Calculated properties

Q: What does DFT (r2SCAN) give for S substituting for Se (5-fold site) in wilkmanite (Ni3Se4) (C2/m) (25% S)?
A: The DOS near EF (about ±0.4 eV) is 0.622 states/eV per atom.